Within transition-state theory on HSE06-D3(BJ)//r2SCAN+rVV10 with a CCSD(T) cluster correction, the etch step (*Si)Si(OH)3 + H2O(g) + H2O(g) → *SiH + H2O(g) + Si(OH)4(g) (H2O breaking the last Si-Si back bond, with a second H2O as the proton's relay; once the site has reacted with 2 H2O) on Si(111) with a monolayer of H (one on each outermost Si atom) (simulation cell of 1.15 nm²) (remark: r2SCAN+rVV10 missed its lab check on barriers) is found to have a log10 of the rate constant of crossing the barrier in s⁻¹ (from an intermediate, 25 °C) of -13.0, a log10 of the rate constant of crossing the barrier in s⁻¹ (from an intermediate, 250 °C) of -2.8 and a log10 of the rate constant of crossing the barrier in s⁻¹ (from an intermediate, 600 °C) of 2.6.
The Na interstitial (Na(i)) in t-HfO2 (best-case growth conditions for incorporation, μ_Na = -0.12 eV with the elemental standard state as zero) was studied in r2SCAN with HSE06 band edges (remark: a lower state may be missing; not checked against measurements), where its formation energy with Fermi level at valence band top (charge +1) equals -1.42 eV and its formation energy with Fermi level in mid gap equals 1.76 eV.
Within DD-PBE0 on r2SCAN geometries, Y_i in amorphous Si3N4 (charge state q = 0, lowest-energy site per supercell, averaged over supercells) (remark: not checked against measurements; a learned potential made the glass; the guest binds to a flaw of the glass in some cells; an electronic state is unsure; charge or spin leaves the guest in some cells) is found to have a solution energy (against a free Y atom) of -5.02 eV.
gaseous W(CO)5(NCMe) (name: (acetonitrile)pentacarbonyltungsten) was studied in ωB97X-D3(BJ), where its largest C-W-N angle equals 180 degrees.
The O–F complex (O(C)–F(i)) in 4H-SiC [P6_3mc] (4H polytype, charge 0, spin 1/2, on the quasi-cubic site of C, about Cs symmetry, nucleus: Si with 4 C at 1.88 to 1.89 Å, 5.0 Å from the atom with the most spin, mean of 2 alike) was studied in PBEsol on HSE06 geometries (remark: the isotropic part lacks core polarization), where its isotropic ²⁹Si hyperfine coupling a equals -22.6 MHz and its axial ²⁹Si hyperfine coupling b (A∥ = a + 2b) equals -0.61 MHz.
Within DFT-LDA, Mg-doped, O-deficient anatase TiO2 (1 Mg_Ti + 1 V_O in 8 f.u.) (lowest in energy of the configurations sampled, Cm structure relaxed to zero stress, undistorted anatase axes a ≤ b) (remark: the same calculation in PBEsol on the r2SCAN+rVV10 structure missed its lab check; the anatase cell is probably only metastable) is found to have an optical permittivity along a of 5.94, an optical permittivity along b of 5.36 and an optical permittivity along c of 5.54.
Within r2SCAN meta-GGA, an O atom (neighbours Ga at 1.87 Å (which has 4 O), Ga at 1.93 Å (5 O), In at 2.09 Å (5 O); 2.91 Å from the defect) at an O vacancy holding one H (charge +1; as H on metal; the missing O was bonded to 2 In and 1 Ga; nearest metals Ga at 1.8 Å, In at 2.2 Å, In at 3.0 Å, Ga at 3.7 Å and Ga at 3.7 Å) in InGaZnO4 (amorphous) (remark: such values missed their lab check; a learned potential made the glass) is found to have a quadrupole coupling C_Q of ¹⁷O of 4.44 MHz and a field-gradient asymmetry η of 0.21.
Within r2SCAN meta-GGA, Ir [Fm-3m] ((111)[11-2] shear at a constant hydrostatic pressure of 4 GPa, other stress components relaxed, stress and strain relative to the hydrostatic state) is found to have a strain normal to the plane (at 1.4% shear strain) of 0.0 %, a strain normal to the plane (at 3.5% shear strain) of 0.1 %, a strain normal to the plane (at 7% shear strain) of 0.4 % and a strain normal to the plane (at 10.5% shear strain) of 0.8 %.
The reaction [C2H3O2]* + Ta(NMe2)5 → NMe2* + [C2H3O2]Ta(NMe2)4* (Ta(NMe2)5 = pentakis(dimethylamido)tantalum) at a full inhibitor layer of acetic acid (bound by AcOH → C2H3O2* + ½ H2; 7.4 per nm²) on clean tungsten (110) surface (surface cell area 1.48 nm², p = 10 Pa) was studied in transition-state theory on r2SCAN+rVV10 (remark: not checked against measurements; a surface atom is drawn up, over an unknown barrier; from a constrained structure, not a true saddle; with estimated vibrations), where its log10 of the prefactor of the reaction from the adsorbed state in s⁻¹ (250 °C) equals 9.6 and its log10 of the rate constant of the reaction from the adsorbed state in s⁻¹ (250 °C) equals -66.6.
Substitutional C on the B site (CB) in zinc-blende BP (uncharged, spin moment 1 μB per defect, 1e20 defects per cm³) was studied in HSE06 (partly with r2SCAN force constants) + T-matrix and Boltzmann transport (remark: the same calculation in r2SCAN missed its lab check; leaves out scattering by the defect's spin or reorientation; from a small supercell, whose images affect the defect strongly), where its reduction of the lattice thermal conductivity at 300 K equals 15 % and its added thermal resistivity at 300 K equals 0.33 m K/kW.
Interstitial C in wurtzite AlN [P63mc] (charge 0, spin 1, about Cs symmetry) was studied in DD-PBE0 on HSE06 geometries (remark: the ground state is unsure), where its net spin on all the Al atoms equals 0.31 electrons, its net spin on all the C atoms equals 0.80 electrons and its net spin on all the N atoms equals 0.89 electrons.
Within RPBE + harmonic transition-state theory on rescaled r2SCAN geometries and vibrations, B hopping between interstitial positions in TiSi2 [Fddd] (a < b < c, along the fastest direction [010], p(B2H6) = p(H2) = 1 bar, assuming a dilute solution and no compound formation) (remark: not checked against measurements) is found to have a log10 of the permeability in atoms/(m s) (100 °C) of -2.0.
Within r2SCAN meta-GGA, wurtzite ZnO with Li on 4.17% of the cation sites and B on 4.17% of the cation sites (stress-free, one quasi-random Zn44Li2B2O48 cell) (remark: the same calculation in r2SCAN+rVV10 missed its lab check) is found to have an optical permittivity perpendicular to c of 4.17 and an optical permittivity along c of 4.24.
Within r2SCAN+rVV10, the reaction BCl2* → BCl* + Cl* (decomposition of an adsorbed fragment; the group's Cl moves to a surface Si atom that is two bonds from its site, and its B atom bonds to a surface Ge atom that is two bonds from its site) at the two atoms of one dimer (Si-BCl2 and Si-Cl) on otherwise bare Si0.5Ge0.5(001)-2×1 surface, biaxially strained by −2.0% to match the in-plane lattice of Si (A = 2.36 nm² per surface cell) (remark: not checked against measurements; a state with two lone dangling bonds may have a lower, spin-polarized form; one random arrangement of the alloy) is found to have a reaction energy of 0.02 eV.
Within LAK on r2SCAN geometries, β-Ga2O3 (C2/m) with Ge on 2.5% of the Ga sites (9.5×10²⁰ cm⁻³) (periodic array of neutral dopants, site beside 4 O, at the undoped r2SCAN lattice, site symmetry m, no spin-orbit coupling) (remark: not checked against measurements; another form is close in energy, and other methods may prefer it) is found to have a dopant scattering potential for electrons (rms matrix element times cell volume, between states 0.67 Å⁻¹ apart and 1.19 eV from the band edge) of 80 eV Å³.
Within G0W0@r2SCAN + r2SCAN relaxation energies, interstitial Ni in Ta3N5 [Cmcm] (remark: a lower state may be missing; less sure for a partly filled d or f shell; a charge may not be stable; not converged with the cell's size; not checked against measurements) is found to have a transition level above valence band (+4/+3) of -0.05 eV.
Within r2SCAN+rVV10, MoO2Cl2 on clean Mo(110) (molecular adsorption, coverage 0.89 nm⁻²) (remark: this method missed its lab check; partly dissociated, with a bond stretched by over 18%; at best metastable, as a reacted form is lower in r2SCAN+rVV10) is found to have an adsorption energy (negative if bound) of -5.06 eV.
Within r2SCAN meta-GGA, an In atom (bonded to 5 O; to 6 O without the defect; 2.52 Å from the defect) at an O vacancy (charge 0; the missing O was bonded to 1 In, 1 Ga and 2 Zn; nearest metals Ga at 1.8 Å, Zn at 1.9 Å, Zn at 2.4 Å, In at 2.5 Å and In at 3.4 Å) in amorphous In-Ga-Zn oxide (In:Ga:Zn = 3:1:2) (remark: not checked against measurements; a learned potential made the glass; with the core hole its sign may differ) is found to have an initial-state In 1s binding-energy shift (relative to its element's mean in the defect-free film) of 0.22 eV and an initial-state In 1s binding-energy shift (relative to the same atom without the defect) of 0.26 eV.
Within ωB97M-V without VV10//ωB97X-D3(BJ), gaseous BCl2(OtBu) (name: (tert-butoxy)dichloroborane) is found to have a dipole moment of 3.07 D.
Within HSE06 ΔSCF on r2SCAN geometries, an In atom (with a share of the trapped electrons; neighbours O at 2.10, 2.21, 2.26 and 2.60 Å; nearest metal In at 2.86 Å; 4.55 Å from the defect) at interstitial H (charge -1; as a hydroxyl; nearest metals Zn at 2.4 Å, Zn at 2.5 Å, In at 2.6 Å, In at 2.6 Å and In at 3.1 Å) in amorphous InGaZnO_x (In/Ga/Zn molar ratio 5/1/6) (remark: not checked against measurements; a learned potential made the glass; it may ionize in a larger cell; metals trap two of the electrons, and in HSE06 such forms are almost never as stable as charge +1; includes a lasting rearrangement of the glass; without the cell's charged background, about 0.2 eV higher per unit of positive charge) is found to have a core-level In 3d binding-energy shift (relative to its element's mean in the defect-free film) of -0.21 eV.
The N–Y complex (NO–YTi) in anatase (TiO2) (charge +1, C1 symmetry, local vibrational mode: the only one, mainly a stretch of O-N) was studied in r2SCAN meta-GGA (remark: its lab check passed, but had no case like this), where its isotope shift of the harmonic wavenumber (¹⁵N in place of ¹⁴N at the defect's N) equals -20.7 cm-1 and its isotope shift of the harmonic wavenumber (¹⁸O in place of ¹⁶O at an O 1.35 Å from the defect's N) equals -28.7 cm-1.
one Ta atom filling a single Al vacancy 4.9 Å beneath the Al/Sc-terminated (111) facet of Al3Sc was studied in r2SCAN+rVV10 on rescaled rev-vdW-DF2 geometries (remark: the same calculation in rev-vdW-DF2 missed its lab check on pure metals), where its substitution energy (Ta taken from solid Ta, Al returned to solid Al) equals 1.46 eV.
Within optB88-vdW//rev-vdW-DF2, the reaction CHCC* → CH* + C2* on Si-terminated tetragonal MoSi2(112) (remark: the same calculation in rev-vdW-DF2 missed its lab check; the surface itself rearranges; a much lower path may exist) is found to have an activation barrier from the adsorbed reactant of 2.14 eV.
Within scalar-relativistic r2SCAN, an isolated Fe⁰–Rh⁰ atom pair (lowest of the calculated electronic states) is found to have an energy of the next electron configuration found above the lowest (1.8 Å apart) of 0.53 eV and an energy of the next electron configuration found above the lowest (2 Å apart) of 0.57 eV.